Compound	Space group	System	Functional	Result
Ag2O3	Fdd2, #43	-	r2SCAN	theoretical bandgap 0.71 eV
H2KNaPd	I4mm, #107	-	r2SCAN	harmonic mean of the directional hole effective masses 0.529 mₑ
CsF6RbTe	P3, #143	(0001)-plane biaxial strain: -0.5%	PBEsol	static εr 9.1
AlBaInTe4	P4/nbm, #125	-	PBEsol	atomic volume 36.0 Å³/atom